Formula & Symmetry & Method & Electronic band gap at the r2SCAN level without SOC [eV] \\
\hline
triclinic C6H4BF3N2Se & P-1, triclinic & r2SCAN & 2.05 \\
rhombohedral SrMgPH & R-3m, rhombohedral & r2SCAN & 1.84 \\
monoclinic K3Sr2BiO6 (potassium strontium bismuth oxide) & C2/m, monoclinic & r2SCAN & 2.08 \\
CsBaAs & Pnma & r2SCAN & 1.59 \\
monoclinic KCu2IBrCl & P21/m, monoclinic & r2SCAN & 2.44 \\
triclinic C11H10CdN2O5 & P-1, triclinic & r2SCAN & 3.34 \\
tetragonal BaCa2BiAs (barium calcium bismuth arsenide) & P4mm, tetragonal & r2SCAN & 1.68 \\
orthorhombic Cs2RbAgCl4 (cesium rubidium silver chloride) & Cmcm, orthorhombic & r2SCAN & 3.63 \\
monoclinic LaSc3Se6 (lanthanum scandium selenide) & P21/m, monoclinic & r2SCAN & 0.68 \\
C18H20Li2O12 & P-1 & r2SCAN & 1.68 \\
NaAuH3 & P-1 & r2SCAN & 2.15 \\
trigonal Cs3SrZn2F9 (cesium strontium zinc fluoride) & P-3m1, trigonal & r2SCAN & 5.68 \\